Computed values

Mo15N16 (No. 8) / HSE06 / theoretical E_gap 0.0 eV
Mg2Pt5Ga (No. 55) / r2SCAN / lightness (L*) 86 / colour parameter a* -2 / CIELAB yellow-blue coordinate b* 4 / C*_ab 5
CrPd2Au6 (C2/m) / r2SCAN / ω_p 4.23 eV / rms band velocity at the Fermi level 5.77 ×10⁵ m/s / bulk resistivity × electron mean free path 17.9 ×10⁻¹⁶ Ω m² / ħω_p,min 3.77 eV / largest intraband plasma frequency 4.87 eV / ρλ product along the best axis 14.2 ×10⁻¹⁶ Ω m²
CsTeSe3 (P21/c) / r2SCAN+rVV10 / energy offset between the first and second valence bands 0.44 eV